First-principles data

Formula; Symmetry; Functional; D(EF) [per eV per atom]
HfVSi; P4/nmm; r2SCAN meta-GGA; 0.39